## BaSnO3(100) covered by KMgF3(100)
r2SCAN+rVV10 with HSE06 band edges results
hole barrier from KMgF3 into BaSnO3: -3.55 eV
electron barrier from BaSnO3 into KMgF3: 3.66 eV

## AlxGa1−xAs (x = 0.0625)/In0.375Al0.625As0.25P0.75 interface, strained to AlAs0.625Sb0.375 (001)
HSE06 + spin-orbit coupling results
electron barrier from Al0.0625Ga0.9375As into In0.375Al0.625As0.25P0.75: 0.313 eV
hole barrier from Al0.0625Ga0.9375As into In0.375Al0.625As0.25P0.75: 0.615 eV
theoretical band gap of Al0.0625Ga0.9375As: 0.840 eV
theoretical band gap of In0.375Al0.625As0.25P0.75: 1.77 eV

## I4/mmm KrF2(101) on I-42m Zr3GeO8(001)
r2SCAN+rVV10 with HSE06 band edges results
hole barrier from KrF2 into Zr3GeO8: -1.07 eV
electron barrier from Zr3GeO8 into KrF2: -2.14 eV

## Ho(0001) with a NbTe4(100) overlayer, lattice match 3
r2SCAN+rVV10 results
W_sep: 2.33 J m⁻²
shortest interatomic distance across the interface: 2.95 Å
contact potential difference: 1.53 eV

## CuInS2(110) covered by rhombohedral BaTiO3(11-20)
r2SCAN+rVV10 with HSE06 band edges results
hole barrier from BaTiO3 into CuInS2: -2.47 eV
electron barrier from CuInS2 into BaTiO3: 0.00987 eV

## NaNiO4Sb (space group #13)
r²SCAN results
heat of formation: -1.56 eV atom⁻¹

## Tm on SiGe(001)
r2SCAN with HSE06 band edges results
remark: 4f levels left out
n-type barrier height: 0.264 eV
p-type barrier height: 0.770 eV

## In0.25Ga0.75As/In0.375Ga0.625As on In0.375Al0.625As(001)
HSE06 + spin-orbit coupling results
electron barrier from In0.25Ga0.75As into In0.375Ga0.625As: -0.0592 eV
hole barrier from In0.25Ga0.75As into In0.375Ga0.625As: 0.0357 eV
theoretical band gap of In0.25Ga0.75As: 0.750 eV
theoretical band gap of In0.375Ga0.625As: 0.726 eV